First-principles data

When GeSi3C in R3m is calculated with rev-vdW-DF2, the formation energy from the elements is 0.4 eV per atom.